Calculated properties

* umangite (Cu₃Se₂): DFT-r2SCAN (remark: the magnetic order is undecided) max. atomic moment 0.11 Bohr magnetons, saturation magnetisation μ_0M_s 0.07 T, Fermi-level spin polarization magnitude 25 %, energetic preference for ferromagnetism over the lowest-lying alternative ordering 2 meV per magnetic atom
* Li₃Cr₂VO₆ in C2/m: r2SCAN+U (remark: the magnetic order is undecided) max. atomic moment 2.42 Bohr magnetons, saturation magnetisation μ_0M_s 0.44 T, energetic preference for ferromagnetism over the lowest-lying alternative ordering -50 meV per magnetic atom
* Cu₂ReCl₆ in P3̄: DFT-r2SCAN max. atomic moment 1.72 Bohr magnetons, saturation magnetisation μ_0M_s 0.00 T, energetic preference for ferromagnetism over the lowest-lying alternative ordering -24 meV per magnetic atom
* Cu₃O₄ in C2/m: r2SCAN+U (remark: the magnetic order is undecided) max. atomic moment 0.37 Bohr magnetons, saturation magnetisation μ_0M_s 0.16 T, Fermi-level spin polarization magnitude 100 %, energetic preference for ferromagnetism over the lowest-lying alternative ordering 1 meV per magnetic atom